Relaxed structures from a DFT study of In on P's site near the interface of Al2O3 on In-terminated InP(001)

They can include metastable forms and reference structures, such as a clean host or a free molecule. Learned potentials proposed many of the starting structures, and made any amorphous part.

A periodic cell (Al58H2In57O98P47, charge -2), relaxed in r2SCAN:
262
Lattice="11.8136 0 0 0 11.8136 0 0.3338 0.4991 31.6408" pbc="T T T"
In 0.509 0.136 0.07
O 7.884 10.833 0.099
In 8.991 3.069 0.17
In 2.755 3.322 0.214
In 11.49 6.308 0.169
In 6.063 0.038 0.418
In 8.92 9.219 0.927
In 2.937 9.089 0.998
P 4.517 4.787 1.442
P 7.395 1.787 1.676
P 10.29 4.658 1.704
P 1.54 1.728 1.802
P 1.351 7.416 1.826
P 7.301 7.49 1.757
P 10.644 10.799 1.789
P 4.545 10.648 2.027
In 5.844 3.306 3.084
In 8.97 0.302 3.165
In 11.824 3.196 3.218
In 3.095 6.069 3.168
In 8.835 6.103 3.278
In 0.04 9.157 3.275
In 2.966 0.35 3.387
In 5.972 9.001 3.376
P 1.609 4.637 4.625
P 10.339 1.745 4.71
P 4.545 1.796 4.721
P 7.306 4.635 4.674
P 10.37 7.645 4.652
P 7.507 10.584 4.663
P 4.406 7.592 4.763
P 1.547 10.572 4.778
In 0.118 6.162 6.095
In 5.99 0.226 6.166
In 11.838 0.273 6.197
In 2.999 3.192 6.22
In 8.817 3.198 6.184
In 5.944 6.141 6.227
In 8.923 9.086 6.2
In 3.011 9.125 6.279
P 1.584 1.656 7.693
P 7.399 1.672 7.69
P 4.468 4.668 7.709
In 10.4 4.693 7.694
P 1.539 7.642 7.68
P 7.366 7.696 7.684
P 4.513 10.604 7.679
P 10.386 10.577 7.683
In 3.035 0.22 9.172
In 8.923 0.25 9.169
In 0.1 3.126 9.199
In 5.976 3.201 9.168
In 2.976 6.141 9.167
In 8.876 6.249 9.191
In 5.932 9.134 9.179
In 11.848 9.082 9.161
P 1.505 10.581 10.648
P 10.423 1.649 10.711
P 4.483 1.733 10.66
P 1.554 4.668 10.699
P 7.402 4.719 10.675
P 4.486 7.599 10.655
P 10.376 7.689 10.729
P 7.443 10.579 10.665
In 5.994 0.281 12.107
In 3.027 3.226 12.134
In 8.937 3.227 12.055
In 11.857 6.147 12.127
In 2.958 9.058 12.062
In 5.951 6.141 12.176
In 8.913 9.136 12.173
In 11.846 11.998 12.202
P 4.466 10.545 13.478
P 1.507 1.775 13.603
P 7.475 1.785 13.581
P 10.397 4.649 13.634
P 1.51 7.639 13.646
P 4.485 4.66 13.665
P 7.487 7.596 13.664
P 10.342 10.561 13.72
In 3.034 0.243 14.905
In 5.981 9.175 14.97
In 8.91 0.334 15.101
In 5.964 3.176 15.091
In 2.98 6.125 15.07
In 11.767 9.009 15.147
In 11.841 3.193 15.162
In 8.948 6.075 15.161
P 1.415 10.737 16.384
P 4.634 1.471 16.459
P 4.607 7.588 16.456
P 7.271 10.774 16.484
P 1.544 4.701 16.611
P 10.409 1.673 16.694
P 7.441 4.574 16.664
P 10.477 7.436 16.768
In 2.969 9.118 17.453
In 8.809 9.123 17.539
In 3.032 2.936 17.643
In 6.32 6.433 17.958
In 0.325 0.423 18.182
In 8.847 3.01 18.195
In 6.032 0.354 18.441
O 1.491 7.936 18.371
In 0.432 6.163 18.452
O 7.295 8.104 18.613
O 1.506 2.016 18.792
O 7.766 1.406 19.15
O 4.418 3.299 19.158
H 9.589 4.076 19.343
O 2.648 10.146 19.321
O 8.598 10.239 19.372
O 3.35 5.97 19.671
Al 1.29 8.991 19.743
O 4.299 0.663 19.766
O 5.599 10.219 19.826
O 0.671 4.588 19.917
Al 7.113 9.291 19.921
Al 4.574 4.807 19.992
O 6.049 5.81 19.97
O 11.393 9.33 19.991
O 11.521 11.774 20.117
Al 1.089 2.91 20.235
Al 10.077 10.652 20.326
Al 3.954 10.827 20.325
O 11.692 6.936 20.641
Al 4.341 2.215 20.737
Al 7.925 1.406 20.953
O 11.374 2.458 21.001
O 6.212 2.163 21.127
Al 3.045 6.789 21.139
O 2.23 8.311 21.1
O 2.559 2.915 21.23
O 9.492 0.445 21.339
Al 0.401 5.483 21.4
O 7.124 8.224 21.388
Al 6.16 6.705 21.535
Al 10.931 8.33 21.5
O 4.715 4.003 21.586
O 9.539 9.546 21.618
O 8.489 3.048 21.704
Al 11.337 0.791 21.802
O 3.155 10.628 21.996
Al 10.217 3.245 22.128
Al 6.649 3.663 22.123
O 2.07 5.633 22.139
O 4.497 6.895 22.137
O 7.259 11.935 22.129
O 4.23 1.16 22.345
O 10.876 4.875 22.403
O 1.205 0.886 22.549
Al 3.025 4.056 22.586
O 6.87 5.428 22.554
O 9.821 7.378 22.632
Al 2.125 9.239 22.623
Al 8.431 8.561 22.678
O 0.305 9.049 22.678
Al 5.907 1.054 22.8
Al 8.908 11.505 23.005
Al 2.817 12.112 23
O 10.803 11.458 23.22
O 10.931 2.28 23.439
O 6.44 2.663 23.571
Al 10.19 6.01 23.648
O 1.565 3.705 23.759
O 2.844 8.088 23.787
O 4.103 4.725 23.871
O 8.495 9.973 23.859
Al 0.993 2.019 23.957
Al 3.771 6.542 23.972
O 7.568 7.693 24.019
Al 11.733 10.214 23.981
O 8.761 1.105 24.144
O 1.749 10.324 24.237
Al 7.16 6.01 24.25
O 8.871 5.182 24.441
O 2.742 1.211 24.544
O 6.088 0.413 24.568
O 11.671 6.342 24.588
Al 7.259 1.722 24.796
O 5.274 6.836 24.846
Al 1.131 5.083 24.866
Al 10.232 1.621 25.091
Al 8.13 8.942 25.286
Al 2.361 8.963 25.252
O 12.018 1.407 25.409
Al 4.988 4.514 25.381
O 6.723 4.746 25.415
O 2.565 5.937 25.38
O 10.953 9.547 25.406
O 6.317 9.553 25.562
O 9.408 7.573 25.746
Al 8.457 4.117 25.892
Al 11.324 7.749 25.871
O 10.156 3.308 25.961
Al 5.37 8.154 26.044
Al 6.035 11.225 26.041
Al 3.648 1.369 26.064
O 4.574 2.931 26.118
O 7.766 2.487 26.236
O 1.001 4.255 26.444
O 1.205 8.299 26.376
O 3.693 8.734 26.36
O 9.684 0.448 26.472
O 4.519 11.779 26.725
O 8.548 9.712 26.883
Al 10.228 10.506 26.88
Al 0.717 0.957 26.997
O 4.469 5.299 26.993
Al 2.587 5.064 27.14
Al 11.366 3.573 27.234
O 11.067 6.516 27.191
Al 9.302 6.629 27.231
O 6.539 7.437 27.217
O 12.038 11.15 27.22
O 2.355 1.425 27.307
O 8.617 5.035 27.428
O 6.897 12.072 27.379
Al 8.384 1.271 27.583
Al 2.566 8.063 27.747
Al 4.792 3.619 27.886
O 11.49 1.974 28.027
O 1.895 6.402 28.1
Al 7.622 8.848 28.241
Al 5.539 6.309 28.251
O 3.053 3.774 28.36
O 10.779 9.417 28.404
O 4.13 7.515 28.526
Al 5.359 12.127 28.523
O 4.866 2.04 28.596
O 6.139 4.608 28.628
Al 12.056 6.115 28.564
O 8.816 7.467 28.643
O 6.038 9.674 28.572
O 8.533 2.662 28.735
O 11.635 4.413 28.807
O 1.977 9.503 28.84
Al 0.385 10.351 28.763
Al 3.045 1.905 28.946
Al 7.871 4.243 28.904
O 9.194 12.111 29.02
O 3.662 11.925 29.322
Al 10.642 1.21 29.419
Al 5.148 8.543 29.548
Al 9.981 8.394 29.669
O 8.435 9.536 29.735
O 11.449 7.112 29.797
O 6.129 7.099 29.884
O 11.78 11.698 29.874
Al 3 10.484 29.964
Al 8.032 11.203 29.995
O 6.429 12.004 29.996
O 1.695 2.134 30.111
Al 0.54 3.484 30.172
O 8.142 4.842 30.584
O 10.884 2.481 30.711
O 4.154 9.357 30.695
H 4.212 2.938 30.831
O 1.268 4.744 31.155
O 10.341 8.441 31.413
O 2.095 10.825 31.414
In 6.818 6.23 31.62

A periodic cell (Al58H2In57O98P47, charge -1, net moment 1 μB), relaxed in r2SCAN:
262
Lattice="11.8136 0 0 0 11.8136 0 0.3338 0.4991 31.6408" pbc="T T T"
In 0.508 0.145 0.062
O 7.879 10.844 0.097
In 8.987 3.063 0.157
In 2.747 3.314 0.199
In 11.496 6.31 0.164
In 6.055 0.045 0.41
In 8.919 9.232 0.91
In 2.939 9.096 0.994
P 4.507 4.788 1.437
P 7.391 1.787 1.678
P 10.286 4.659 1.694
P 7.305 7.497 1.748
P 1.533 1.733 1.807
P 1.351 7.429 1.83
P 10.636 10.816 1.797
P 4.544 10.656 2.032
In 5.823 3.295 3.063
In 8.964 0.316 3.174
In 11.816 3.207 3.204
In 3.101 6.084 3.155
In 8.839 6.109 3.255
In 0.042 9.174 3.268
In 2.96 0.354 3.38
In 5.977 9.003 3.36
P 1.614 4.643 4.611
P 7.28 4.651 4.639
P 10.378 7.645 4.642
P 4.534 1.796 4.727
P 10.324 1.782 4.73
P 7.507 10.579 4.67
P 4.409 7.605 4.763
P 1.536 10.594 4.79
In 0.15 6.183 6.063
In 5.979 0.215 6.154
In 11.822 0.295 6.199
In 2.99 3.202 6.213
In 8.732 3.216 6.163
In 5.93 6.134 6.21
In 8.943 9.088 6.187
In 3.01 9.138 6.266
In 10.413 4.677 7.632
P 1.526 1.722 7.713
P 7.387 1.659 7.687
P 4.467 4.666 7.706
P 1.551 7.644 7.672
P 7.421 7.637 7.675
P 4.513 10.599 7.688
P 10.388 10.579 7.681
In 11.858 9.083 9.142
In 3.006 0.234 9.164
In 8.923 0.247 9.161
In 5.949 3.172 9.156
In 2.991 6.151 9.159
In 5.96 9.111 9.173
In 11.91 3.185 9.323
In 8.825 6.207 9.298
P 4.501 7.596 10.65
P 1.504 10.571 10.642
P 10.411 1.644 10.72
P 4.476 1.714 10.661
P 1.593 4.698 10.734
P 7.38 4.655 10.699
P 10.404 7.65 10.706
P 7.457 10.567 10.655
In 5.995 0.26 12.107
In 8.94 3.199 12.103
In 2.97 9.057 12.062
In 3.041 3.205 12.155
In 5.951 6.143 12.189
In 11.874 6.143 12.172
In 8.916 9.107 12.159
In 11.859 11.99 12.206
P 4.471 10.536 13.48
P 1.508 1.768 13.608
P 7.466 1.759 13.593
P 10.401 4.64 13.647
P 4.496 4.651 13.668
P 1.526 7.645 13.654
P 7.497 7.584 13.662
P 10.35 10.538 13.696
In 3.041 0.237 14.913
In 5.99 9.167 14.976
In 8.917 0.306 15.1
In 5.969 3.165 15.11
In 2.992 6.119 15.081
In 11.845 3.182 15.183
In 8.955 6.069 15.18
In 11.775 9.008 15.16
P 1.422 10.734 16.386
P 4.636 1.461 16.466
P 4.615 7.583 16.459
P 7.276 10.763 16.485
P 1.552 4.695 16.613
P 10.411 1.649 16.69
P 7.448 4.568 16.67
P 10.486 7.433 16.771
In 2.979 9.115 17.462
In 8.817 9.118 17.551
In 3.035 2.927 17.654
In 6.326 6.428 17.969
In 0.333 0.411 18.194
In 8.854 2.991 18.199
O 1.489 7.942 18.365
In 6.033 0.345 18.458
In 0.455 6.159 18.468
O 7.295 8.104 18.614
O 1.5 2.016 18.792
O 7.765 1.399 19.152
O 4.42 3.302 19.159
H 9.609 4.061 19.329
O 2.647 10.148 19.318
O 8.596 10.243 19.371
O 3.34 5.972 19.67
Al 1.286 8.993 19.744
O 4.293 0.667 19.764
O 5.6 10.23 19.817
O 0.67 4.586 19.92
Al 7.113 9.293 19.925
Al 4.565 4.81 19.997
O 6.041 5.813 19.972
O 11.386 9.329 19.983
O 11.522 11.773 20.123
Al 1.086 2.906 20.241
Al 10.073 10.655 20.331
Al 3.949 10.833 20.328
O 11.696 6.936 20.636
Al 4.34 2.217 20.744
Al 7.923 1.407 20.959
O 11.37 2.458 21.002
O 6.21 2.163 21.126
Al 3.04 6.79 21.143
O 2.228 8.314 21.097
O 2.558 2.916 21.231
O 9.49 0.445 21.34
Al 0.399 5.483 21.404
O 7.118 8.227 21.389
Al 6.157 6.707 21.539
Al 10.927 8.329 21.497
O 4.712 4.003 21.587
O 9.535 9.543 21.615
O 8.487 3.05 21.701
Al 11.334 0.794 21.81
O 3.152 10.629 21.994
Al 10.214 3.246 22.131
Al 6.646 3.664 22.124
O 2.066 5.634 22.14
O 4.493 6.895 22.138
O 7.256 11.936 22.133
O 4.228 1.158 22.345
O 10.873 4.876 22.403
O 1.203 0.888 22.551
Al 3.021 4.057 22.59
O 6.868 5.429 22.554
O 9.819 7.377 22.629
Al 2.122 9.24 22.623
Al 8.429 8.561 22.68
O 0.302 9.052 22.674
Al 5.905 1.054 22.806
Al 8.904 11.507 23.01
Al 2.814 12.112 23.003
O 10.799 11.458 23.222
O 10.928 2.279 23.439
O 6.438 2.664 23.572
Al 10.188 6.011 23.65
O 1.561 3.708 23.761
O 2.84 8.089 23.787
O 4.1 4.726 23.873
O 8.494 9.974 23.86
Al 0.991 2.021 23.96
Al 3.768 6.544 23.976
O 7.564 7.695 24.02
Al 11.73 10.214 23.98
O 8.757 1.108 24.148
O 1.747 10.325 24.235
Al 7.158 6.011 24.252
O 8.869 5.183 24.442
O 2.74 1.213 24.546
O 6.085 0.417 24.574
O 11.668 6.345 24.589
Al 7.255 1.726 24.801
O 5.271 6.836 24.849
Al 1.129 5.086 24.869
Al 10.229 1.623 25.093
Al 8.127 8.944 25.288
Al 2.359 8.965 25.252
O 12.016 1.412 25.412
Al 4.985 4.52 25.384
O 6.721 4.747 25.418
O 2.563 5.94 25.383
O 10.951 9.55 25.407
O 6.316 9.556 25.567
O 9.404 7.577 25.748
Al 8.454 4.12 25.893
Al 11.322 7.753 25.871
O 10.153 3.309 25.964
Al 5.369 8.156 26.044
Al 6.034 11.227 26.045
Al 3.646 1.373 26.064
O 4.57 2.936 26.123
O 7.762 2.491 26.243
O 1 4.259 26.448
O 1.203 8.303 26.379
O 3.691 8.736 26.361
O 9.683 0.453 26.477
O 4.518 11.785 26.732
O 8.546 9.714 26.888
Al 10.226 10.509 26.88
Al 0.715 0.961 26.998
O 4.466 5.303 26.998
Al 2.585 5.068 27.143
Al 11.364 3.576 27.234
O 11.063 6.52 27.192
Al 9.298 6.633 27.232
O 6.536 7.442 27.223
O 12.035 11.155 27.223
O 2.353 1.429 27.309
O 8.614 5.038 27.43
O 6.895 12.075 27.385
Al 8.382 1.275 27.585
Al 2.563 8.067 27.748
Al 4.789 3.624 27.889
O 11.494 1.98 28.034
O 1.893 6.406 28.104
Al 7.623 8.849 28.245
Al 5.534 6.314 28.253
O 3.05 3.779 28.368
O 10.777 9.421 28.407
O 4.127 7.521 28.531
Al 5.354 12.134 28.521
O 4.863 2.047 28.604
O 6.135 4.612 28.634
Al 12.053 6.12 28.561
O 8.815 7.468 28.649
O 6.044 9.68 28.585
O 8.537 2.664 28.746
O 11.63 4.418 28.809
O 1.974 9.507 28.845
Al 0.382 10.354 28.763
Al 3.043 1.908 28.944
Al 7.867 4.246 28.903
O 9.19 12.112 29.022
O 3.657 11.931 29.326
Al 10.635 1.213 29.417
Al 5.146 8.548 29.55
Al 9.983 8.396 29.67
O 8.437 9.536 29.747
O 11.449 7.114 29.798
O 6.123 7.103 29.891
O 11.777 11.703 29.878
Al 2.995 10.49 29.963
Al 8.024 11.204 29.99
O 6.422 12.009 29.998
O 1.703 2.145 30.125
Al 0.537 3.488 30.168
O 8.135 4.843 30.59
O 10.885 2.48 30.715
O 4.152 9.365 30.698
H 4.236 2.929 30.856
O 1.262 4.746 31.161
O 10.351 8.449 31.417
O 2.095 10.834 31.42
In 6.814 6.23 31.615

A periodic cell (Al58H2In57O98P47), relaxed in r2SCAN:
262
Lattice="11.8136 0 0 0 11.8136 0 0.3338 0.4991 31.6408" pbc="T T T"
In 0.509 0.158 0.052
In 8.988 3.061 0.14
O 7.886 10.866 0.091
In 2.743 3.307 0.177
In 11.506 6.319 0.157
In 6.057 0.056 0.403
In 8.931 9.26 0.896
In 2.944 9.11 0.989
P 4.509 4.79 1.416
P 7.398 1.792 1.683
P 10.286 4.665 1.682
P 7.317 7.516 1.733
P 1.533 1.736 1.809
P 1.355 7.443 1.832
P 10.636 10.844 1.825
P 4.55 10.667 2.033
In 5.803 3.285 3.036
In 3.13 6.107 3.124
In 8.964 0.347 3.204
In 11.817 3.221 3.182
In 8.848 6.125 3.228
In 5.99 9.015 3.344
In 0.046 9.182 3.269
In 2.96 0.356 3.375
P 1.659 4.634 4.565
P 7.244 4.687 4.593
P 10.392 7.632 4.646
P 4.537 1.793 4.729
P 7.518 10.575 4.682
P 10.327 1.845 4.773
P 4.413 7.628 4.754
P 1.529 10.614 4.799
In 0.224 6.17 5.997
In 5.982 0.212 6.149
In 8.631 3.267 6.135
In 11.816 0.312 6.206
In 2.996 3.203 6.205
In 5.91 6.141 6.196
In 8.967 9.084 6.181
In 3.008 9.148 6.256
In 10.461 4.661 7.56
P 7.389 1.667 7.688
P 1.492 1.77 7.723
P 4.469 4.664 7.7
P 1.557 7.631 7.658
P 7.463 7.586 7.665
P 4.518 10.595 7.692
P 10.393 10.58 7.679
In 11.856 9.066 9.123
In 2.981 0.233 9.163
In 8.935 0.251 9.158
In 5.913 3.142 9.152
In 3.008 6.157 9.154
In 5.983 9.097 9.171
In 0.127 3.248 9.403
In 8.725 6.129 9.365
P 4.516 7.594 10.645
P 10.405 7.57 10.645
P 1.494 10.55 10.63
P 7.476 10.559 10.642
P 4.465 1.684 10.665
P 10.42 1.659 10.709
P 7.335 4.583 10.742
P 1.641 4.724 10.771
In 6 0.236 12.111
In 8.948 3.167 12.143
In 2.975 9.052 12.063
In 8.921 9.065 12.13
In 3.056 3.179 12.179
In 5.936 6.142 12.214
In 11.88 6.134 12.199
In 11.866 11.983 12.2
P 4.474 10.523 13.479
P 7.461 1.732 13.601
P 1.506 1.753 13.61
P 4.5 4.635 13.681
P 10.405 4.629 13.656
P 1.532 7.643 13.654
P 7.506 7.57 13.656
P 10.356 10.508 13.659
In 3.045 12.038 14.92
In 5.998 9.157 14.98
In 8.921 0.27 15.094
In 5.977 3.151 15.13
In 2.989 6.109 15.092
In 11.846 3.166 15.199
In 8.959 6.06 15.195
In 11.78 9.005 15.165
P 1.425 10.726 16.386
P 4.636 1.449 16.471
P 4.618 7.573 16.456
P 7.279 10.749 16.485
P 1.55 4.685 16.617
P 10.412 1.62 16.681
P 7.454 4.561 16.676
P 10.491 7.429 16.77
In 2.984 9.108 17.468
In 8.822 9.109 17.562
In 3.036 2.918 17.664
In 6.327 6.421 17.977
In 0.339 0.399 18.205
In 8.861 2.97 18.199
O 1.484 7.944 18.36
In 6.031 0.336 18.474
In 0.464 6.155 18.482
O 7.292 8.103 18.614
O 1.494 2.015 18.791
O 7.764 1.391 19.152
O 4.422 3.303 19.158
H 9.636 4.047 19.308
O 2.644 10.149 19.313
O 8.592 10.243 19.368
O 3.334 5.973 19.668
Al 1.28 8.993 19.743
O 4.285 0.669 19.761
O 5.599 10.236 19.809
O 0.669 4.582 19.922
Al 7.11 9.293 19.927
Al 4.559 4.81 20
O 6.037 5.812 19.974
O 11.38 9.327 19.976
O 11.52 11.771 20.127
Al 1.083 2.902 20.245
Al 10.069 10.656 20.334
Al 3.943 10.835 20.329
O 11.695 6.933 20.631
Al 4.339 2.217 20.748
Al 7.92 1.407 20.963
O 11.364 2.457 21
O 6.208 2.163 21.124
Al 3.037 6.791 21.143
O 2.225 8.314 21.094
O 2.557 2.916 21.23
O 9.486 0.444 21.34
Al 0.397 5.482 21.407
O 7.113 8.229 21.389
Al 6.154 6.708 21.543
Al 10.923 8.328 21.495
O 4.708 4.003 21.588
O 9.531 9.541 21.612
O 8.485 3.052 21.697
Al 11.329 0.797 21.818
O 3.147 10.629 21.991
Al 10.211 3.248 22.13
Al 6.645 3.665 22.124
O 2.064 5.634 22.139
O 4.49 6.895 22.137
O 7.253 11.936 22.135
O 4.226 1.155 22.345
O 10.87 4.876 22.404
O 1.201 0.89 22.551
Al 3.018 4.058 22.593
O 6.866 5.429 22.554
O 9.817 7.376 22.627
Al 2.118 9.239 22.622
Al 8.427 8.562 22.681
O 0.298 9.053 22.669
Al 5.902 1.053 22.811
Al 8.899 11.509 23.015
Al 2.81 12.11 23.004
O 10.794 11.46 23.224
O 10.925 2.277 23.436
O 6.435 2.666 23.572
Al 10.186 6.013 23.65
O 1.558 3.71 23.762
O 2.836 8.089 23.786
O 4.097 4.728 23.874
O 8.493 9.975 23.861
Al 0.991 2.023 23.96
Al 3.765 6.545 23.977
O 7.561 7.696 24.02
Al 11.726 10.214 23.978
O 8.752 1.113 24.15
O 1.744 10.327 24.231
Al 7.157 6.012 24.251
O 8.867 5.185 24.442
O 2.739 1.214 24.546
O 6.082 0.422 24.579
O 11.666 6.348 24.59
Al 7.251 1.733 24.805
Al 1.127 5.089 24.87
O 5.268 6.836 24.85
Al 10.227 1.626 25.091
Al 8.125 8.947 25.29
Al 2.357 8.967 25.251
O 12.014 1.418 25.413
Al 4.983 4.524 25.384
O 6.719 4.75 25.419
O 2.561 5.942 25.387
O 10.95 9.553 25.408
O 6.315 9.56 25.569
O 9.401 7.581 25.749
Al 8.453 4.123 25.892
Al 11.32 7.756 25.869
O 10.15 3.311 25.964
Al 5.367 8.16 26.041
Al 6.033 11.231 26.048
Al 3.646 1.377 26.062
O 4.567 2.941 26.127
O 7.759 2.496 26.249
O 1.201 8.306 26.38
O 3.69 8.74 26.361
O 9.682 0.458 26.478
O 0.998 4.264 26.451
O 4.518 11.791 26.737
O 8.545 9.718 26.892
Al 10.224 10.514 26.879
Al 0.714 0.965 26.996
O 4.464 5.307 27.002
Al 2.583 5.073 27.145
Al 11.362 3.579 27.232
O 11.06 6.526 27.191
Al 9.295 6.638 27.233
O 6.532 7.449 27.227
O 12.031 11.161 27.228
O 2.352 1.434 27.308
O 8.614 5.041 27.431
O 6.894 12.079 27.39
Al 8.381 1.279 27.583
Al 2.561 8.071 27.746
Al 4.788 3.629 27.891
O 11.499 1.986 28.039
O 1.891 6.41 28.109
Al 7.622 8.852 28.247
Al 5.53 6.318 28.251
O 3.048 3.784 28.377
O 10.775 9.424 28.411
O 4.124 7.528 28.534
Al 5.351 12.141 28.519
O 4.863 2.054 28.61
O 6.135 4.618 28.639
Al 12.049 6.124 28.557
O 6.048 9.689 28.594
O 8.814 7.471 28.653
O 8.545 2.667 28.755
O 11.626 4.423 28.81
O 1.969 9.511 28.849
Al 0.379 10.358 28.765
Al 3.043 1.911 28.938
Al 7.867 4.248 28.898
O 9.188 12.111 29.018
O 3.654 11.938 29.328
Al 10.629 1.218 29.412
Al 5.143 8.556 29.549
Al 9.983 8.402 29.671
O 11.435 7.107 29.801
O 8.436 9.536 29.759
O 6.12 7.11 29.892
O 11.773 11.709 29.885
Al 2.991 10.496 29.961
Al 8.019 11.207 29.982
O 6.418 12.016 30
O 1.713 2.156 30.136
Al 0.536 3.494 30.16
O 8.135 4.846 30.59
O 10.89 2.48 30.719
O 4.15 9.372 30.7
H 4.265 2.908 30.888
O 1.259 4.747 31.165
O 10.377 8.477 31.419
O 2.094 10.844 31.423
In 6.821 6.237 31.603
